First-principles data

With HISS, we obtain for BaY3Ru [Pmma] a calculated energy band gap of 0.0 eV.